1. intermetallic Hf₃Ga₂ (P4/mbm), using the Hf₃Si₂ cell parameters: r²SCAN elastic constant C33 211.2 GPa, elastic constant C44 126.4 GPa, Poisson's ratio (Hill average) 0.257, longitudinal speed of sound in a polycrystal 4.847 km/s, transverse speed of sound in a polycrystal 2.774 km/s, elastic Debye temperature 350.5 K